Fm-3m Al(110) on P-43m Cu3NbS4(110), fit 3
functional: r2SCAN+rVV10 with HSE06 band edges
remark: this method failed a lab check: a barrier's change between two metals on one substrate
electron barrier: 0.977 eV
hole barrier: 1.60 eV